DFT results

Within CCSD(T)//ωB97X-D3(BJ), gaseous Fe(CO)3 (name: tricarbonyliron) (remark: not checked against measurements; a large triples correction; a ground state's spin is unsure; spin-contaminated; an electronic state is unsure) is found to have a VDE of the anion of 2.49 eV.

aqueous GeH(GeH3)2-SiH3 (before any attack on the bond shown by the dash) was studied in B3LYP-D4/C-PCM, where its interatomic distance r(Ge-Si) for the bond to the departing group equals 2.389 angstrom.

Within r²SCAN+rVV10, Mg and Ti co-doped wurtzite AlN (8.33% and 8.33% of cation sites, respectively) ((0001) film, +1% biaxial strain, one Al$_{40}$Mg$_{4}$Ti$_{4}$N$_{48}$ SQS, single-domain) (remark: not checked against measurements) is found to have an elastic stiffness constant C$_{11}$ of 352 GPa, an elastic stiffness constant C$_{12}$ of 130 GPa, an elastic stiffness constant C$_{13}$ of 114 GPa, an elastic stiffness constant C$_{33}$ of 282 GPa and an elastic stiffness constant C$_{44}$ of 117 GPa.

the aqueous cleavage of the Si-Ge bond of SiH(GeH3)(OH)-GeH3 (a cluster model of SiGe) by HF2⁻ (3 further explicit waters, etchant at 1 mol/L, associative path) was studied in LC-ωPBE-D3(BJ)/SMD//B3LYP-D4 (remark: this method missed its lab check; a lower path may exist; ωB97M-V's barriers for Ge and SiGe are far above those from measured etch rates), where its maximum Gibbs energy rise from the reactants or any minimum to a later transition state at 25 °C equals 75.2 kJ mol⁻¹ and its log10 k (Eyring, per bond, k in s⁻¹, 25 °C, 1 M etchant) equals -0.4.

Within optB88-vdW//rev-vdW-DF2, the reaction Co(cyclo[CCHCHCHCH])* → Co* + cyclo[CCHCHCHCH]* on Co/Si-terminated CoSi(100) precovered with 15.4 Si per nm² (1.17 nm² cell) (remark: the same calculation in rev-vdW-DF2 missed its lab check on clean surfaces' barriers; the surface itself rearranges; the barrier may be too high, as the path starts above the reactants' lowest state; the saddle has no imaginary mode on a rigid slab) is found to have an activation barrier relative to the adsorbed reactant of 1.87 eV.

the gas-phase dissociation Zr(OMe)2 → Zr(OMe) + OCH3 was studied in PBE0-D3(BJ)//ωB97X-D3(BJ) (remark: not checked against measurements; a ground state's spin is unsure), where its D_0 equals 4.88 eV.

sulfur substituted for silicon at the (011) twin boundary in C54-structured TiSi$_{2}$ (area per solute 1.13 nm², axis convention a < b < c) was studied in r2SCAN meta-GGA (remark: not checked against measurements), where its segregation energy at the most stable site, relative to a substitutional site in bulk TiSi$_{2}$ (negative = favorable segregation) equals 0.05 eV.

Within rev-vdW-DF2, the decomposition of chemisorbed or physisorbed TiHCl to surface-bound TiCl and H on N/Ti-terminated TiN(100) (remark: this method missed its lab check; the saddle has no imaginary mode on a rigid slab) is found to have an activation barrier relative to the adsorbed reactant of 1.56 eV.

Within r²SCAN+rVV10, Ta(NMe2)5 adsorbed on fluorinated α-Al2O3(0001), with 15.3 bridging F per nm² (molecular adsorption, coverage 0.73 nm⁻²) (remark: not checked against measurements) is found to have an energy of adsorption, negative when adsorption is favorable of -0.64 eV.

Within r²SCAN+rVV10, a parallel bilayer of SnS2 on GaSe with its upper layer shifted 1/6 of the cell's long diagonal from AbbA AbC stacking (sites lettered from the bottom, anions in capitals, strained to a common lattice, AbbA BcA is at 1/3) (remark: not checked against measurements) is found to have a stacking energy relative to AbbA BcA of 45.94 meV per unit cell, an interlayer spacing d (between the facing atomic planes) of 3.569 angstrom and a potential step ΔV (upper minus lower vacuum) of -34.8 mV.

A Ga atom (bonded to 5 O; to 4 O without the defect; 2.72 Å from the defect) at interstitial H (charge -1; as a hydroxyl; nearest metals Ga at 2.4 Å, Ga at 2.6 Å, Ga at 2.7 Å, Ga at 2.8 Å and Ga at 2.9 Å) in amorphous Ga$_{2}$O$_{3}$ (a-Ga$_{2}$O$_{3}$) was studied in LAK on r²SCAN geometries (remark: such values missed their lab check; a learned potential made the glass; metals trap two of the electrons, and in HSE06 such forms are almost never as stable as charge +1; includes a lasting rearrangement of the glass), where its ⁷¹Ga quadrupole coupling constant (C_Q) equals -14.8 MHz.

The Ti$_{Zr}$ defect in monoclinic ZrO$_{2}$ (#14) (charge +1, spin 1/2, about C1 symmetry, nucleus: O with 1 Ti at 1.86 Å and 2 Zr at 2.19 to 2.24 Å, 2.61 Å from the atom with the most spin) was studied in r²SCAN on HSE06 geometries (remark: a lower, rearranged state exists; in a test radical the isotropic part was over 25% off the all-electron value), where its ¹⁷O hyperfine coupling (A$_{xx}$ + A$_{yy}$ + A$_{zz}$)/3 equals -17.9 MHz and its anisotropic part b of the ¹⁷O hyperfine interaction (A∥ = a$_{iso}$ + 2b) equals -16.2 MHz.